Simulation summary

Formula	Symmetry	Case	Functional	Remark	Result
SiSn	Pmma	+2.4% biaxial strain in the (001) plane	r2SCAN	-	energy difference ΔE with respect to the unstrained lattice 10.06 meV atom⁻¹; mean in-plane normal stress in the tension-positive convention 2.432 GPa
SrPdO3	C2/m	+1% biaxial strain in the (010) plane	PET-OMAD-S (machine-learned potential)	-	energy difference ΔE with respect to the unstrained lattice 1.871 meV atom⁻¹; mean in-plane normal stress in the tension-positive convention 2.154 GPa
Rb2TeO2F4	I4/m	-2.4% uniaxial strain along [001]	r2SCAN+D3(BJ)	-	energy difference ΔE with respect to the unstrained lattice 0.210 meV atom⁻¹; uniaxial stress (+ tensile, − compressive) -0.152 GPa
Mg5ZnO6	P-3m1	+1.5% biaxial strain in the (0001) plane	r2SCAN	-	energy difference ΔE with respect to the unstrained lattice 4.900 meV atom⁻¹; mean in-plane normal stress in the tension-positive convention 5.787 GPa
CsLiMnTe2	I-4m2	+1.6% biaxial strain in the (001) plane	SevenNet-0 (machine-learned potential)	not the ground state	energy difference ΔE with respect to the unstrained lattice 1.548 meV atom⁻¹; mean in-plane normal stress in the tension-positive convention 0.447 GPa
SrO2	Cmcm	-1% uniaxial strain along [100]	r2SCAN	-	energy difference ΔE with respect to the unstrained lattice 0.058 meV atom⁻¹; uniaxial stress (+ tensile, − compressive) -0.105 GPa
Co2C	Pnnm	-2.25% biaxial strain in the (001) plane, other dimensions held	PET-OMat-S (machine-learned potential)	-	energy difference ΔE with respect to the unstrained lattice 17.36 meV atom⁻¹; mean in-plane normal stress in the tension-positive convention -14.41 GPa
D022 NbAl3	I4/mmm	-0.8% biaxial strain in the (110) plane	MACE-MPA-0 (machine-learned potential)	-	energy difference ΔE with respect to the unstrained lattice 2.631 meV atom⁻¹; mean in-plane normal stress in the tension-positive convention -3.482 GPa
Cu2InGaS4	I-4	+3.6% shear strain between [001] and [110]	r2SCAN	-	energy difference ΔE with respect to the unstrained lattice 3.650 meV atom⁻¹; shearing stress 1.633 GPa
geikielite (MgTiO3)	R-3	-1.2% uniaxial strain along [1-100]	AM05	-	energy difference ΔE with respect to the unstrained lattice 1.159 meV atom⁻¹; uniaxial stress (+ tensile, − compressive) -3.015 GPa
HfZrSnSe6	P312	-0.5% biaxial strain in the (0001) plane	rVV10	-	energy difference ΔE with respect to the unstrained lattice 0.466 meV atom⁻¹; mean in-plane normal stress in the tension-positive convention -0.565 GPa
Cs2HfBr5I	I4mm	+2% uniaxial strain along [110]	r2SCAN	-	energy difference ΔE with respect to the unstrained lattice 0.568 meV atom⁻¹; uniaxial stress (+ tensile, − compressive) 0.239 GPa
ZrTe	P4/nmm	+2.4% biaxial strain in the (001) plane, other dimensions held	vdW-DF3-opt1	-	energy difference ΔE with respect to the unstrained lattice 18.21 meV atom⁻¹; mean in-plane normal stress in the tension-positive convention 4.870 GPa
Rh5Cd	P4/mmm	-1.2% uniaxial strain along [110]	PET-OMAD-S (machine-learned potential)	-	energy difference ΔE with respect to the unstrained lattice 1.840 meV atom⁻¹; uniaxial stress (+ tensile, − compressive) -3.461 GPa
Ni2AgCuIn2	P3m1	-3% biaxial strain in the (11-20) plane	LDA	doubtful	energy difference ΔE with respect to the unstrained lattice 18.44 meV atom⁻¹
CaAl2C2	P-3m1	-3.6% biaxial strain in the (0001) plane	MACE-MPA-0 (machine-learned potential)	-	energy difference ΔE with respect to the unstrained lattice 38.67 meV atom⁻¹; mean in-plane normal stress in the tension-positive convention -14.21 GPa